Calculated properties

- Ga5Ca3 (space group Cmcm): r²SCAN mean Bader basin volume (Ca) 14.9 Å³, mean Bader basin volume (Ga) 26.5 Å³
- Pt3Pr2Si5 (space group Ibam): r²SCAN mean Bader basin volume (Pr) 19.0 Å³, mean Bader basin volume (Pt) 23.2 Å³, mean Bader basin volume (Si) 14.0 Å³
- Y5SiTe4 (space group I4/m): r2SCAN+rVV10 mean Bader basin volume (Y) 17.0 Å³, mean Bader basin volume (Si) 36.6 Å³, mean Bader basin volume (Te) 40.2 Å³
- Ga2PdIrBa (space group P4/nmm): r²SCAN mean Bader basin volume (Ba) 23.8 Å³, mean Bader basin volume (Ir) 26.7 Å³, mean Bader basin volume (Pd) 21.4 Å³, mean Bader basin volume (Ga) 15.5 Å³
- SnNp3Rb3S8 (space group R-3m): r2SCAN+rVV10 mean Bader basin volume (Rb) 28.4 Å³, mean Bader basin volume (Np) 20.7 Å³, mean Bader basin volume (Sn) 18.2 Å³, mean Bader basin volume (S) 32.7 Å³
- AuMn2I8 (space group C2/m): r2SCAN+U+rVV10 mean Bader basin volume (Mn) 14.5 Å³, mean Bader basin volume (Au) 26.8 Å³, mean Bader basin volume (I) 44.9 Å³
- Ba2NiPtN (space group P4/mmm): r²SCAN mean Bader basin volume (Ba) 24.6 Å³, mean Bader basin volume (Ni) 17.6 Å³, mean Bader basin volume (Pt) 33.0 Å³, mean Bader basin volume (N) 13.7 Å³
- Sc2ZrCo (space group Pnma): r²SCAN mean Bader basin volume (Sc) 13.6 Å³, mean Bader basin volume (Zr) 25.4 Å³, mean Bader basin volume (Co) 28.2 Å³
- In7Ag5Ca (space group Imm2): r²SCAN mean Bader basin volume (Ca) 16.0 Å³, mean Bader basin volume (Ag) 20.5 Å³, mean Bader basin volume (In) 23.6 Å³
- C15H18O3 (space group C2): r2SCAN+rVV10 mean Bader basin volume (C) 8.8 Å³, mean Bader basin volume (H) 6.2 Å³, mean Bader basin volume (O) 15.7 Å³
- La2Rh3CuAl4 (space group P-4m2): r²SCAN mean Bader basin volume (La) 21.5 Å³, mean Bader basin volume (Rh) 29.6 Å³, mean Bader basin volume (Cu) 19.4 Å³, mean Bader basin volume (Al) 9.3 Å³
- C14H34N12O12S4 (space group P-1): r2SCAN+rVV10 mean Bader basin volume (C) 7.7 Å³, mean Bader basin volume (H) 3.6 Å³, mean Bader basin volume (O) 17.2 Å³, mean Bader basin volume (N) 16.7 Å³, mean Bader basin volume (S) 5.1 Å³
- SnMgPb2Cl8 (space group P2/m): r2SCAN+rVV10 mean Bader basin volume (Pb) 24.0 Å³, mean Bader basin volume (Mg) 5.7 Å³, mean Bader basin volume (Sn) 23.0 Å³, mean Bader basin volume (Cl) 32.6 Å³
- HgNaCsTe2 (space group I-4m2): r2SCAN+rVV10 mean Bader basin volume (Cs) 40.3 Å³, mean Bader basin volume (Na) 9.3 Å³, mean Bader basin volume (Hg) 31.0 Å³, mean Bader basin volume (Te) 47.9 Å³
- InH3Br6 (space group R-3): r2SCAN+rVV10 mean Bader basin volume (In) 15.3 Å³, mean Bader basin volume (H) 3.7 Å³, mean Bader basin volume (Br) 37.2 Å³
- CuPr2O4 (space group Cmce): r2SCAN+U mean Bader basin volume (Pr) 17.0 Å³, mean Bader basin volume (Cu) 8.2 Å³, mean Bader basin volume (O) 12.8 Å³
- HoVO3 (space group Pnma): r2SCAN+U mean Bader basin volume (Ho) 12.5 Å³, mean Bader basin volume (V) 7.6 Å³, mean Bader basin volume (O) 11.8 Å³
- AlNiYb (space group P-62m): r²SCAN mean Bader basin volume (Yb) 15.7 Å³, mean Bader basin volume (Ni) 22.9 Å³, mean Bader basin volume (Al) 13.9 Å³
- Sr3GaIrO7 (space group Cm): r²SCAN mean Bader basin volume (Sr) 16.2 Å³, mean Bader basin volume (Ga) 7.1 Å³, mean Bader basin volume (Ir) 11.0 Å³, mean Bader basin volume (O) 13.1 Å³
- PtPdNi2V (space group P21/m): r²SCAN mean Bader basin volume (V) 9.0 Å³, mean Bader basin volume (Ni) 11.2 Å³, mean Bader basin volume (Pd) 14.8 Å³, mean Bader basin volume (Pt) 18.0 Å³
- HfCe2Se5 (space group Pnma): r²SCAN mean Bader basin volume (Ce) 20.4 Å³, mean Bader basin volume (Hf) 13.5 Å³, mean Bader basin volume (Se) 28.6 Å³
- NiTe (space group R-3m): r2SCAN+rVV10 mean Bader basin volume (Ni) 13.4 Å³, mean Bader basin volume (Te) 28.5 Å³
- GaCuFrF6 (space group Imma): r²SCAN mean Bader basin volume (Fr) 39.8 Å³, mean Bader basin volume (Cu) 8.7 Å³, mean Bader basin volume (Ga) 6.4 Å³, mean Bader basin volume (F) 13.9 Å³
- Sc4CO (space group Imma): r²SCAN mean Bader basin volume (Sc) 13.9 Å³, mean Bader basin volume (C) 18.6 Å³, mean Bader basin volume (O) 13.1 Å³
- SnLiRbO2 (space group C2/m): r2SCAN+rVV10 mean Bader basin volume (Rb) 25.3 Å³, mean Bader basin volume (Li) 2.8 Å³, mean Bader basin volume (Sn) 28.7 Å³, mean Bader basin volume (O) 17.3 Å³
- SnKRbSe2S (space group P-1): r2SCAN+rVV10 mean Bader basin volume (Rb) 29.3 Å³, mean Bader basin volume (K) 22.4 Å³, mean Bader basin volume (Sn) 20.6 Å³, mean Bader basin volume (Se) 42.0 Å³, mean Bader basin volume (S) 40.1 Å³
- ScGe3 (space group Pm-3m): r²SCAN mean Bader basin volume (Sc) 11.2 Å³, mean Bader basin volume (Ge) 20.3 Å³
- Sr2RhPd3As4 (space group P-4m2): r²SCAN mean Bader basin volume (Sr) 18.0 Å³, mean Bader basin volume (Rh) 20.1 Å³, mean Bader basin volume (Pd) 19.8 Å³, mean Bader basin volume (As) 20.4 Å³
- PuP2H8Cl6 (space group Fm-3m): r2SCAN+rVV10 mean Bader basin volume (Pu) 17.7 Å³, mean Bader basin volume (P) 9.9 Å³, mean Bader basin volume (H) 8.5 Å³, mean Bader basin volume (Cl) 32.4 Å³
- RhMgY4 (space group F-43m): r²SCAN mean Bader basin volume (Y) 23.4 Å³, mean Bader basin volume (Mg) 30.2 Å³, mean Bader basin volume (Rh) 36.9 Å³
- Nb4SrO8 (space group Cm): r²SCAN mean Bader basin volume (Sr) 15.3 Å³, mean Bader basin volume (Nb) 12.1 Å³, mean Bader basin volume (O) 12.6 Å³
- IrRhZrHf (space group F-43m): r²SCAN mean Bader basin volume (Hf) 13.1 Å³, mean Bader basin volume (Zr) 12.8 Å³, mean Bader basin volume (Rh) 20.2 Å³, mean Bader basin volume (Ir) 24.1 Å³